* the gas-phase ligand exchange ZrHF3 + BH3 → ZrH2F2 + BH2F: ωB97X-D3(BJ) Zr-F distance (reacting bond in the first reactant) 1.90 Å, Zr-F Mayer bond order (reacting bond in the first reactant) 0.94, Hirshfeld charge on the Zr in the first reactant 0.95 e, B-H distance (reacting bond in the second reactant) 1.20 Å, B-H Mayer bond order (reacting bond in the second reactant) 0.98, Hirshfeld charge on the B in the second reactant 0.18 e